Calculations on an O atom (bonded to 1 In, 1 Ga and 1 Zn; 3.31 Å from the defect) at an O vacancy (charge 0; the missing O was bonded to 1 In, 1 Ga and 2 Zn; nearest metals Ga at 1.5 Å, In at 1.9 Å, Zn at 2.4 Å, Zn at 2.5 Å and Zn at 3.6 Å) in a-InGaZnO4 (low density, 5.24 g/cc) with r²SCAN (remark: such values missed their lab check; a learned potential made the glass) yield a ¹⁷O NMR quadrupolar coupling parameter C_Q of 4.19 MHz and an asymmetry ηQ of the quadrupole coupling tensor of 0.41.